Simulation summary

When an O atom (bonded to 2 Ga and 1 Zn; 3.55 Å from the defect) at interstitial H (charge -1; as H on metal; nearest metals Zn at 1.6 Å, Zn at 1.8 Å, Zn at 2.9 Å, In at 3.3 Å and Ga at 3.5 Å) in a-In–Ga–Zn–O with cation ratio In:Ga:Zn = 1:2:1 is calculated with r2SCAN (remark: not checked against measurements; a learned potential made the glass; usually not the lowest form at this charge; includes a lasting rearrangement of the glass; without the cell's charged background, about 0.2 eV higher per unit of positive charge; with the core hole its sign may differ), the initial-state O 1s core-level binding energy shift relative to the O average in the defect-free film is 0.03 eV and the O 1s BE shift (initial state only, same atom, defective minus pristine) is -0.03 eV.
We ran r2SCAN on an O atom (bonded to 2 Ga and 2 Zn; 3.79 Å from the defect) at interstitial H (charge +1; as a hydroxyl; nearest metals Ga at 2.2 Å, Zn at 2.4 Å, Zn at 2.6 Å, Ga at 2.9 Å and In at 2.9 Å) in a-In–Ga–Zn–O with cation ratio In:Ga:Zn = 2:1:3 (remark: not checked against measurements; a learned potential made the glass; without the cell's charged background, about 0.2 eV higher per unit of positive charge; with the core hole its sign may differ) and found that its initial-state O 1s core-level binding energy shift relative to the O average in the defect-free film is 0.29 eV and its O 1s BE shift (initial state only, same atom, defective minus pristine) is 0.25 eV.